First-principles data

Ta2MoHg in Fm-3m, No. 225 | r2SCAN+SOC (remark: doubtful) | density of states at the Fermi level: 0.162 states/eV per atom
Zr3TiSnAl3 in Pm, on the lattice of Zr3TiGaAl3 | PBE (remark: doubtful) | density of states at the Fermi level: 0.590 states/eV per atom
MgCoAu in Amm2, at 5 GPa | PBEsol | density of states at the Fermi level: 0.800 states/eV per atom | degree of spin polarisation around EF: -57.34 % | highest spin magnetic moment among all atomic sites: 1.534 μB
B1 ScSb | r²SCAN | density of states at the Fermi level: 0.144 states/eV per atom | G_Hill: 41.58 GPa | E_VRH: 104.2 GPa | c11: 160.0 GPa | c12: 25.77 GPa | c44: 29.87 GPa
Ti2Fe4SnC in P4/mmm, No. 123 | PBE | density of states at the Fermi level: 0.189 states/eV per atom
YNbC2 in R-3m, No. 166 | LDA+U | density of states at the Fermi level: 0.172 states/eV per atom | average electron speed at the Fermi level: 5.072 10⁵ m/s
Hf5CN4 in I4/m, No. 87, at the lattice parameters of Ti5CN4 | PBE | density of states at the Fermi level: 0.194 states/eV per atom
Cu in Fm-3m | PBE | density of states at the Fermi level: 0.308 states/eV per atom | average electron speed at the Fermi level: 10.81 10⁵ m/s
Fe2CoPd in P4/mmm, on the lattice of Fe2CoNi | PBEsol | density of states at the Fermi level: 1.060 states/eV per atom | average electron speed at the Fermi level: 2.690 10⁵ m/s | degree of spin polarisation around EF: -76.65 % | highest spin magnetic moment among all atomic sites: 2.688 μB
NiZn in P-6m2, No. 187 | LDA | density of states at the Fermi level: 0.693 states/eV per atom
ZnGeO3 in Cm, No. 8, at the lattice parameters of ZnSnO3 | r²SCAN | density of states at the Fermi level: 0.026 states/eV per atom
Te in Pm-3m, No. 221, biaxial ε∥ = -3.6%, (001) plane | LDA (remark: doubtful) | density of states at the Fermi level: 0.567 states/eV per atom | average electron speed at the Fermi level: 15.03 10⁵ m/s